Calculated properties

According to HSE06 on r2SCAN+rVV10 geometries, polar orthorhombic (Pca21) ZrO2 with Ga on 3.12% of the cation sites and Nb on 3.12% of the cation sites (stress-free, one quasi-random Zr30GaNbO64 cell, uniform polarization reversal with oxygen crossing the cation planes, through Pbcm) (remark: not checked against measurements) has a ferroelectric switching barrier of 159.8 meV per formula unit.

At the HSE06 level, the point defect O(i) in InGaZnO4 (IGZO) [No. 10] (cation-ordered supercell, global-minimum configuration found per charge state) (remark: not checked against measurements) shows an ε(2-/0) − Ev of 2.82 eV, a rate of change with pressure of ET − EV for the (0/-2) level of -14 meV/GPa and a ∂(E_CBM − ε(0/-2))/∂P of 37 meV/GPa.